Simulation summary

HCHO* → HCO* + H* on Mo(321)
functional: RPBE//rev-vdW-DF2
remark: not checked against measurements
energy of reaction with all species adsorbed separately: -0.41 eV

amorphous In-Ga-Zn oxide (In:Ga:Zn = 1:1:4), In atom (bonded to 5 O at 2.10 to 2.26 Å), defect-free, quenched sample 4
functional: r²SCAN with semicore states
remark: such values missed their lab check, which had only other elements; a learned potential made the glass
¹¹⁵In NMR quadrupolar coupling parameter C_Q: -207 MHz

amorphous HfO$_{2}$ surface with an OH density of 6.7 nm⁻², reaction O-H* + MoO2Cl2 → O-MoO2Cl* + HCl at a full inhibitor layer of acetylacetone (enol) (bound by Hacac + OH* → C5H7O2* + H2O; 3.3 per nm²), 1.19 nm² surface unit cell
functional: optB88-vdW//r²SCAN+rVV10
remark: not checked against measurements; one patch of a glass that a learned potential made
reaction energy to the adsorbed products, relative to the separated reactants: -0.28 eV
ΔE, separated reactants → separated products: 0.13 eV

amorphous In-Ga-Zn-O (In:Ga:Zn = 1:3:2), In atom (with a share of the trapped electrons; neighbours O at 2.09, 2.17, 2.25 and 2.40 Å; nearest metal Zn at 2.67 Å; 3.27 Å from the defect) at interstitial H (charge -1; as a hydroxyl; nearest metals Ga at 2.4 Å, Zn at 2.6 Å, In at 2.9 Å, Zn at 3.0 Å and Zn at 3.0 Å)
functional: r²SCAN ΔSCF
remark: not checked against measurements; a learned potential made the glass; metals trap two of the electrons, and in HSE06 such forms are almost never as stable as charge +1; includes a lasting rearrangement of the glass; without the cell's charged background, about 0.2 eV higher per unit of positive charge
In 3d core-level binding energy shift relative to the In average in the defect-free film: -0.60 eV

3C-SiC (space group F-43m), Be on Si's site, charge -1, 1 unpaired electron, no free-carrier scattering, 1e20 defects/cm³
functional: PBEsol (partly with r²SCAN force constants) + T-matrix and Boltzmann transport
remark: the same calculation in r2SCAN missed its lab check on dopants that give free carriers; leaves out scattering by the defect's spin or reorientation; from a small supercell, whose images affect the defect strongly; sensitive to a small gap between the defect's levels
average defect scattering rate of 2 THz phonons from mass contrast alone: 0.034 ns⁻¹
average defect scattering rate of 3 THz phonons from mass contrast alone: 0.17 ns⁻¹
average defect scattering rate of 4 THz phonons from mass contrast alone: 0.56 ns⁻¹
average defect scattering rate of 6 THz phonons from mass contrast alone: 3.0 ns⁻¹
average defect scattering rate of 8 THz phonons from mass contrast alone: 12 ns⁻¹
average defect scattering rate of 12 THz phonons from mass contrast alone: 78 ns⁻¹

Pt(111) whose terrace holds 0.9 F atoms per nm², etch step *PtF2 + *F → PtF3(g) (the Pt is an adatom, and takes F from the terrace), surface unit cell of 1.07 nm²
functional: rev-vdW-DF2//r²SCAN+rVV10
remark: not checked against measurements; its electronic state is in doubt; the open-shell product is less sure
reaction energy including product desorption: 3.02 eV
desorption energy of the product molecule: 3.40 eV

clean Ru(0001) surface, reaction RuO4 → RuO3* + O* at a full inhibitor layer of acetylacetone (enol) (bound by Hacac → C5H7O2* + ½ H2; 2.5 per nm²), 1.57 nm² surface unit cell
functional: r²SCAN+rVV10
remark: not checked against measurements; the inhibitors move aside, over an unknown barrier
transition-state energy relative to the separated reactants: -3.28 eV
transition-state energy difference between the inhibited and uninhibited surfaces (inhibited − uninhibited, each at its best site): 1.99 eV
reaction energy to the adsorbed products, relative to the separated reactants: -4.32 eV

OH-terminated amorphous SiO$_{2}$ (4.1 OH nm⁻²), N atom (in C12H33HfN4; bonded to 2 C and Hf; one of 3 alike) of reacted Hf(NEtMe)4 (turned into C12H33HfN4 (with H from the slab, on O)), adsorbed at a surface density of 0.69 × 10¹⁴ per cm²
functional: HSE06 ΔSCF on r²SCAN+rVV10 geometries
remark: its lab check passed, but had no case like this; one small patch, and a learned potential made the glass; the surface is metastable, as it has a lower form; other products may be lower
E$_{B}$(N 1s) (adsorbate-free surface E$_{vac}$ = 0, calibrated to one experimental line): 402.14 eV

AlN, layered hexagonal, buckling suppressed by constraint, cation-site dopants Mg (25%) and Ta (12.5%), cell and ions relaxed to zero stress, single Al$_{30}$Mg$_{12}$Ta$_{6}$N$_{48}$ SQS cell
functional: r²SCAN+rVV10
remark: not checked against measurements
energy relative to the wurtzite phase: 51.3 meV per formula unit

interstitial H near the interface of nitrided SiO2 on 4H-SiC(11-20), 5.5 Å from interface 1 in a-SiO$_{2}$, bonded to 1 O for q = +1 and to 1 Si for q = -1
functional: HSE06 hybrid DFT
remark: one site in one model; a metastable level; its depth differs with its charge; this method missed its lab check
+1/0 CTL referenced to the 4H-SiC VBM: 2.58 eV
+1/0 ionization level below the CBM of 4H-SiC: 0.55 eV
ε(+1/0) − E$_{VBM}$, a-SiO$_{2}$: 5.15 eV
trap level (+1/0) below E$_{C}$ of a-SiO$_{2}$: 2.33 eV
0/-1 CTL referenced to the 4H-SiC VBM: 1.30 eV
0/-1 ionization level below the CBM of 4H-SiC: 1.84 eV

unsaturated Si bond on an Si atom bonded to one Ge, one O and one Si near the interface of HfO$_{2}$/SiO$_{2}$ on Si$_{0.75}$Ge$_{0.25}$(001) with the in-plane lattice constant of Si, 0.6 Å into the Si0.75Ge0.25 from interface 1, the upper (001) face of Si0.75Ge0.25 against SiO2, total charge 0, reaction: Si-H + HCl → Si-Cl + H2
functional: HISS
remark: one path at one site in one model; not checked against measurements
forward reaction barrier: 2.71 eV
reverse barrier: 2.17 eV
total-energy change from initial to final state: 0.54 eV

low-density amorphous structure of InGaZnO$_{4}$ at 4.75 grams per cubic centimetre, Ga atom (bonded to 4 O; 3.81 Å from the defect) at interstitial H (charge -1; as H on metal; nearest metals Ga at 1.6 Å, Ga at 3.3 Å, Zn at 3.5 Å, Zn at 3.5 Å and Ga at 3.6 Å)
functional: r2SCAN meta-GGA
remark: such values missed their lab check; a learned potential made the glass; usually not the lowest form at this charge; includes a lasting rearrangement of the glass
quadrupole interaction constant C_Q of the ⁷¹Ga nucleus: -17.2 MHz
electric-field-gradient (EFG) asymmetry η: 0.44

fully oxygen-covered TiN(111), with the O adatoms extending the N sublattice and a third of them carrying H, surface Ti atom (bonded to 3 O, and to 2 O of the adsorbate; 0.6 Å above the adsorbate-free surface's top heavy atom) beside reacted O2 (turned into HO2 (with H from the slab, on Ti)), adsorbed at a surface density of 1.08 × 10¹⁴ per cm²
functional: PBEsol ΔSCF on r²SCAN+rVV10 geometries
remark: its lab check passed, but had no case like this; an idealized termination; other products may be lower
Ti 2p3/2 binding energy shift relative to the substrate peak: 1.05 eV

chromium adatom on iridium (111)
functional: r²SCAN+rVV10
shortest distance to an Ir atom at the transition state of the lowest-barrier hop: 2.47 Å
transition-state height above the clean surface's topmost atom, for the lowest-barrier hop: 2.05 Å
Bader partial charge at the lowest-barrier hop's transition state: 0.82 e
abs(m$_{s}$) of the adatom from Hirshfeld partitioning, saddle point of the lowest-barrier hop: 4.05 μB

wurtzite-type AlN with La substituting 16.7% of the cations in c-axis-oriented columns, Al$_{40}$La$_{8}$N$_{48}$ cell at zero stress, uniform ferroelectric switching through the h-BN-like structure
functional: HSE06 on r²SCAN+rVV10 geometries
remark: not checked against measurements
energy barrier to polarisation reversal, ΔE$_{b}$: 348.2 meV per formula unit

gaseous ZrMeF⁺, doublet, cation of: fluoro(methyl)zirconium
functional: ωB97X-D3(BJ)
distance between Zr and C: 2.129 Å
distance between Zr and F: 1.844 Å
θ(C–Zr–F): 107 deg

gas-phase dissociative ionization e⁻ + V(OiPr) → V + OiPr⁺ (rearranged) + 2 e⁻
functional: r²SCAN-D4//ωB97X-D3(BJ)
remark: not checked against measurements; a ground state's spin is unsure
reaction threshold energy from thermochemistry at 0 K: 10.13 eV

bare Si(100) with tilted surface dimers in a p(2×2) arrangement, etch step CH3Cl(g) → CH3 (on 1 Si) + Cl (on 1 Si) (CH3Cl breaking its C-Cl bond), surface unit cell of 1.18 nm²
functional: rev-vdW-DF2//r²SCAN+rVV10
remark: not checked against measurements; its electronic state is in doubt
reaction energy ΔE = E(product) − E(separated reactants), most favorable site found: -2.96 eV

GeO2 on Ge(001) (model 2), Ge atom (bonded to 1 H at 1.52 Å and 3 Ge at 2.46 to 2.52 Å; 0.2 Å into the Ge from the interface) in a stack
functional: HSE06 hybrid DFT
remark: one small model of the interface
ground-state intrinsic atomic orbital charge q$_{IAO}$ of Ge: 0.04 e

aqueous cleavage of the Si-O bond of Si(OH)2-O in the ring Si(OH)2O(Si(OH)2O) (a cluster model of strained SiO2) by acid hydrolysis with H3O⁺, 3 additional explicit water molecules, 1 M etchant, associative mechanism
functional: B3LYP-D4/C-PCM
remark: this method missed its lab check; the vibrations don't confirm a saddle; probably too high, as the hydronium must stay beside the bond
G(top) − G(bottom) at 25 °C for the two points that set the ωB97M-V barrier: 40.6 kJ/mol

IrSi (space group Pnma, No. 62), Ir lattice sites left vacant at random, Ir-site fraction 6%, overall site fraction 3.0/100
functional: DFT (PBEsol)
D$_{calc}$: 12.5 g/cm3
volume dilatation referred to a perfect lattice of as many sites (uncertain by no less than 0.5 percentage points): -1.1 %

bare α-Al2O3(0001), etch step *Al + *OH + HF(g) → *Al-F + H2O(g) (HF turning OH into H2O; once the site has reacted with 1 HF), 1.37 nm² cell
functional: ωB97M-V//r²SCAN+rVV10
remark: not checked against measurements; a barrierless path may exist; a higher saddle may lie on the way; a lower path may exist; a surface atom is also pulled from its site; the saddle covers only a later part of the step
activation barrier relative to the adsorbed state: 2.04 eV
transition-state energy relative to the separated reactants: 1.37 eV

the gas-phase dissociative electron attachment e⁻ + TaCl3Br → TaCl2Br + Cl⁻
functional: PBE0-D3(BJ)//ωB97X-D3(BJ)
remark: not checked against measurements; a ground state's spin is unsure
reaction threshold energy from thermochemistry at 0 K: 0.94 eV

substitutional As at a site 2.5 Å below the Cu(110) surface
functional: r²SCAN+rVV10 on rescaled rev-vdW-DF2 geometries
remark: the same calculation in rev-vdW-DF2 missed its lab check on pure metals
energy change on replacing one copper atom with arsenic drawn from gaseous AsH$_{3}$ less 3/2 H$_{2}$, the removed atom going to solid copper: -0.28 eV
segregation energy relative to the equivalent site 3.7 Å below the surface (negative if this site is favored): 0.03 eV

wurtzite GaN containing 16.7 at.% lanthanum relative to total cations, film orientation (0001), 0% biaxial strain, single quasi-random Ga$_{40}$La$_{8}$N$_{48}$ supercell, mono-domain
functional: DFT (PBEsol)
remark: the same calculation in r2SCAN+rVV10 missed its lab check
substrate-clamped piezoelectric constant d$_{33}$,f in the out-of-plane direction: 3.61 pm/V

polar orthorhombic Hf$_{0.5}$Zr$_{0.5}$O$_{2}$ (space group 29) with cation-site Sr at 3.12% and compensating O vacancies on 1.56% of the O sublattice, (001) thin film under 0% epitaxial strain, equal biaxial, one Zr$_{16}$Hf$_{15}$SrO$_{63}$ SQS supercell, single-domain, Cartesian 1 along the longest lattice vector of the polar cell, 3 along +P with fluorite as the zero of polarization
functional: DFT (PBEsol)
remark: not checked against measurements
piezoelectric constant e$_{33}$: -1.39 C/m²
piezoelectric constant e$_{31}$: -1.37 C/m²
piezoelectric constant e$_{32}$: -1.63 C/m²
piezoelectric constant e$_{15}$: -0.23 C/m²
piezoelectric constant e$_{24}$: 0.65 C/m²

gaseous CoCl2(CO)
functional: r²SCAN-D4//PBE0-D3(BJ)
remark: a ground state's spin is unsure
quartet-to-broken-symmetry-doublet energy difference: -2.8 kJ/mol

*Mo(CO)4 → *Mo(CO)3 + *CO on the Si-terminated (112) facet of tetragonal-phase MoSi2
functional: rev-vdW-DF2
Mo-C bond length in the transition state (breaking bond): 2.63 Å
magnitude of the imaginary vibrational wavenumber at the saddle point, slab kept rigid: 103 cm-1
Bader charge on the adsorbate in the transition state (net): -0.64 e
zero-point energy contribution to the forward activation barrier: -0.01 eV

gaseous MoCl5(OMe2), name: pentachloro(dimethyl ether)molybdenum
functional: ωB97M-V//ωB97X-D3(BJ)
Mo 4d component of the MO emptied upon vertical ionization: 59 %
Cl 3p component of the MO emptied upon vertical ionization: 37 %
RMS radius of the orbital vacated by vertical ionization: 1.7 Å

unsaturated bond on a Si atom bonded to three other Si atoms, close to the interface of HfSiO$_{4}$ on Si(001), 0.5 Å into the Si from interface 2, the lower (001) face of Si against HfSiO4, total charge 0, reaction: Si-H → bare Si + H in a nearby bond
functional: r²SCAN + transition-state theory with a kT/h prefactor
remark: one path at one site in one model; the same calculation in HSE06 missed its lab check
log10 of the forward rate constant (s⁻¹) from the ZPE-corrected barrier at 125 °C: -16.9
log10 of the forward rate constant (s⁻¹) from the ZPE-corrected barrier at 400 °C: -4.5
log10 k$_{r}$ (s⁻¹, ZPE-corrected, T = 125 °C): 6.3
log10 k$_{r}$ (s⁻¹, ZPE-corrected, T = 400 °C): 9.3

bromellite (BeO), carbon replacing oxygen (CO)
functional: r²SCAN with HSE06 band edges
remark: the host's gap may be too narrow
trap level E$_{t}$ − E$_{v}$ (0/+): 3.13 eV
trap depth E$_{c}$ − E$_{t}$ (0/+): 6.44 eV
trap level E$_{t}$ − E$_{v}$ (−/0): 4.36 eV
trap depth E$_{c}$ − E$_{t}$ (−/0): 5.20 eV
trap level E$_{t}$ − E$_{v}$ (2−/−): 5.15 eV
trap depth E$_{c}$ − E$_{t}$ (2−/−): 4.41 eV

clean W(110) surface, reaction Mo(CO)6 → Mo(CO)6* (between the inhibitors) at a full inhibitor layer of 2,2,6,6-tetramethyl-3,5-heptanedione (enol) (bound by Hthd → C11H19O2* + ½ H2; 1.3 per nm²), 1.48 nm² surface unit cell
functional: optB88-vdW//r²SCAN+rVV10
remark: not checked against measurements; its electronic state is in doubt; the top may be a constrained point on the way into the layer
activation energy from the adsorbed state: 1.39 eV